{"formula": "elemental silicon-I", "case": "S_{Si}-Sb_{Si} pair, charge 0, spin 1/2, about C3v symmetry, nucleus: Si with 4 Si at 2.36 Å, 4.46 Å from the atom with the most spin, mean of 3 alike", "xc": "HSE06", "remark": "the cell is far too small for this state; the isotropic part lacks core polarization", "²⁹Si a_iso [MHz]": -13.9, "anisotropic HF interaction constant b for ²⁹Si (defined by A∥ = a + 2b) [MHz]": 0.05}
{"formula": "β-trisilicon tetranitride", "case": "Mg_{Si}-Si_{N} pair, charge 0, spin 1/2, on the N site with 3 Si at a mean 1.73 Å, about Cs symmetry, nucleus: Si with 3 N at 1.87 to 1.99 Å, part of the defect, 4.6 Å from the atom with the most spin", "xc": "r2SCAN on HSE06 geometries", "remark": "the isotropic part lacks core polarization", "²⁹Si a_iso [MHz]": -0.50, "anisotropic HF interaction constant b for ²⁹Si (defined by A∥ = a + 2b) [MHz]": 0.17}
{"formula": "3C-SiC", "sg": "F-43m", "case": "B on C's site next to B on C's site, 3C polytype, charge -1, spin 1/2, about C2v symmetry, nucleus: Si with 4 C at 1.88 to 1.89 Å, 4.79 Å from the atom with the most spin, mean of 2 alike", "xc": "PBEsol on HSE06 geometries", "remark": "the isotropic part lacks core polarization", "²⁹Si a_iso [MHz]": -4.49, "anisotropic HF interaction constant b for ²⁹Si (defined by A∥ = a + 2b) [MHz]": -1.60}
{"formula": "hafnium(IV) silicate (HfSiO4)", "sg": "I41/amd", "case": "P_{Si}-P_{Si} pair, charge +1, spin 1/2, about C1 symmetry, nucleus: Si with 4 O at 1.62 to 1.63 Å, 5.51 Å from the atom with the most spin", "xc": "DD-PBE0 on HSE06 geometries", "remark": "this charge is never the stable one; the isotropic part lacks core polarization", "²⁹Si a_iso [MHz]": -1.71, "anisotropic HF interaction constant b for ²⁹Si (defined by A∥ = a + 2b) [MHz]": -0.20}
{"formula": "α-quartz silicon(IV) oxide", "case": "C_{O}-K_{i} pair, charge +1, spin 1, about C1 symmetry, nucleus: Si with 4 O at 1.61 to 1.62 Å, 4.32 Å from the atom with the most spin", "xc": "PBEsol on HSE06 geometries", "remark": "the isotropic part lacks core polarization", "²⁹Si a_iso [MHz]": -4.83, "anisotropic HF interaction constant b for ²⁹Si (defined by A∥ = a + 2b) [MHz]": -0.49}
{"formula": "zinc blende SiGe", "case": "B_{Ge}-F_{i} pair, an ordered alloy, charge -1, spin 1/2, about Cs symmetry, nucleus: Si with 4 Ge at 2.36 to 2.41 Å, 2.36 Å from the atom with the most spin, mean of 2 alike", "xc": "HSE06", "remark": "this charge is never the stable one; probably depends on the cell's size; the isotropic part lacks core polarization", "²⁹Si a_iso [MHz]": -76.5, "anisotropic HF interaction constant b for ²⁹Si (defined by A∥ = a + 2b) [MHz]": -3.02}